Crystal & Space group & Functional & Result \\
\hline
YSc2Ag2 & P4/mbm & r²SCAN & calculated energy gap 0.0 eV \\
beta-K2SO4-type Cs₂O₄Se & - & r²SCAN & bulk modulus 24 GPa \\